bare (10-10) β-Si3N4, surface N atom (bonded to 3 Si; 2.0 Å below the adsorbate-free surface's top heavy atom; N-Si 1.74 to 1.78 Å; one of 2 alike) beside reacted InMe3 (split into CH3In (on N) and 2 × CH3 (on Si)), coverage = 0.76/nm2
functional: HSE06 ΔSCF on r2SCAN+rVV10 geometries
remark: its lab check passed, but had no case like this; other products may be lower
core-level N 1s binding energy (from the vacuum level of the adsorbate-free surface, calibrated to one measured line): 403.48 eV
core-level N 1s binding-energy shift (relative to the substrate's own line): -0.11 eV

α-cristobalite SiO2(101) slab with single (Q3) silanols at a coverage of 4.9 nm⁻², N atom (in CH5GaN; bonded to 2 H and Ga; accepting an H bond from O) of the adsorbed product of the step O-GaMe2* + NH3 → O-GaMe(NH2)* + CH4 (earlier: GaMe3 binds at O-H and loses Me as CH4), coverage = 0.61/nm2
functional: r2SCAN ΔSCF on r2SCAN+rVV10 geometries
remark: its lab check passed, but had no case like this; the product may have lower forms
core-level N 1s binding energy (from the vacuum level of the adsorbate-free surface, calibrated to one measured line): 404.46 eV

F-covered Si(100)-p(2×1) with all dimers doubly occupied (one F per dimer Si), N atom (in C8H24N4Zr; bonded to 2 C and Zr; one of 2 alike) of reacted Zr(NMe2)4 (split into C4H12F2N2Zr (with F2 from the slab, with no bond to the surface) and 2 × C2H6N (on Si)), coverage = 0.85/nm2
functional: PBEsol ΔSCF on r2SCAN+rVV10 geometries
remark: its lab check passed, but had no case like this; other products may be lower
core-level N 1s binding energy (from the vacuum level of the adsorbate-free surface, calibrated to one measured line): 403.30 eV

bare AlN(10-10), surface N atom (bonded to 3 Al, and to Al of the adsorbate; 0.1 Å above the adsorbate-free surface's top heavy atom) beside reacted AlMe2(OiPr) (split into C4H10AlO (on Al and N) and CH3 (on Al)), coverage 0.59 per nm²
functional: r2SCAN ΔSCF on r2SCAN+rVV10 geometries
remark: its lab check passed, but had no case like this; other products may be lower
core-level N 1s binding energy (from the vacuum level of the adsorbate-free surface, calibrated to one measured line): 401.55 eV
core-level N 1s binding-energy shift (relative to the substrate's own line): 0.44 eV
initial-state part of the N 1s shift (relative to the substrate's own line): 0.57 eV
final-state (screening) part of the N 1s shift (relative to the substrate's own line): -0.13 eV